Calculated properties

r2SCAN on HSE06 geometries run on wurtzite GaN [P6₃mc], Al_Ga–Ca_Ga pair, charge 0, spin 1/2, about C1 symmetry, nucleus: Ga with 4 N at 1.93 to 1.96 Å, 1.96 Å from the atom with the most spin finished: CQ(⁶⁹Ga) = 17.9 MHz, spin density integrated over the atom's Voronoi cell = -0.008 electrons